Simulation summary

otherwise clean Ge(001)-2×1, reaction SiH2Cl* → SiHCl* + H* (decomposition of an adsorbed fragment; the group's H moves to a surface Ge atom that is three or more bonds from its site, and its Si atom bonds to a surface Ge atom that is two bonds from its site) at the two atoms of one dimer (Ge-SiH2Cl and Ge-Cl), 2.56 nm² cell by r²SCAN+rVV10 (remark: other bonds change too; the reference surface relaxed to a lower form) => ZPVE correction to the activation barrier -0.08 eV
amorphous phase of In-Ga-Zn-O with 1:3:2 cation stoichiometry, O atom (bonded to 2 Ga and 1 Zn; 2.87 Å from the defect) at an O vacancy (charge 0; the missing O was bonded to 2 Ga and 1 Zn; nearest metals Ga at 1.7 Å, Ga at 1.7 Å, Zn at 2.8 Å, Ga at 3.2 Å and Ga at 3.3 Å) by r2SCAN (remark: such values missed their lab check; a learned potential made the glass) => ¹⁷O quadrupole coupling constant (C_Q) 5.20 MHz, quadrupolar asymmetry parameter η$_{Q}$ 0.38
monoclinic HfO$_{2}$, niobium-fluorine pair ($\mathrm{Nb_{Hf}}$–$\mathrm{F_{i}}$), charge -2, spin 1, about C1 symmetry, nucleus: Hf with 7 O at 2.07 to 2.23 Å, 3.47 Å from the atom with the most spin by r²SCAN on HSE06 geometries => Voronoi atomic spin population ρ 0.007 electrons
ordered Hf$_{0.5}$Zr$_{0.5}$O$_{2}$ [Pc], tungsten-vacancy pair ($\mathrm{W_{Hf}}$–$\mathrm{V_{Zr}}$), polar orthorhombic phase, Hf and Zr in alternate (001) planes, charge -3, spin 1/2, about C1 symmetry, nucleus: Zr with 7 O at 2.03 to 2.26 Å, 3.75 Å from the atom with the most spin by DD-PBE0 on HSE06 geometries => Voronoi atomic spin population ρ 0.009 electrons
Al3Sc [Pm-3m], L12 structure, under a constant hydrostatic pressure of 8 GPa, in tension along [111], other stresses relaxed, stress and strain counted from the hydrostatic state by PBEsol => true stress in tension at 15% strain 22.1 GPa, true stress in tension at 17.5% strain 23.3 GPa, true stress in tension at 20% strain 24.0 GPa, true stress in tension at 22.5% strain 24.3 GPa, true stress in tension at 25% strain 24.6 GPa, true stress in tension at 27.5% strain 24.9 GPa
anatase TiO$_{2}$ [I4$_{1}$/amd], titanium-site vanadium, M$_{tot}$ = 0 μ_B at q = +1, M$_{tot}$ = 1 μ_B at q = 0 by HISS (remark: the carrier changes its orbital on the way; from an extrapolated curve; such barriers missed their lab check, and real ones can be far lower) => ΔE$_{b}$ for electron capture, q = +1 (classical, from potential energy curves along the configuration coordinate) 0.29 eV
gaseous Pd(OH)(hfac), name: (hexafluoroacetylacetonato)(hydroxo)palladium by binary-encounter-Bethe (BEB) theory on Hartree-Fock orbitals with an ωB97M-V threshold (remark: not checked against measurements) => 70 eV total electron ionisation (EI) cross-section 19.5 Å², 100 eV total electron ionisation (EI) cross-section 20.9 Å², 200 eV total electron ionisation (EI) cross-section 19.0 Å², 500 eV total electron ionisation (EI) cross-section 12.5 Å², 1000 eV total electron ionisation (EI) cross-section 7.91 Å²
single-layer AgScP$_{2}$S$_{6}$ with the CuInP$_{2}$S$_{6}$ structure, relaxed from a polar start, dipole up by r²SCAN+rVV10 (remark: not checked against measurements; it has no polar well) => valence band maximum relative to the vacuum above (at M) -6.386 eV, energy of the conduction band bottom at K with the top-side vacuum level set to zero -4.136 eV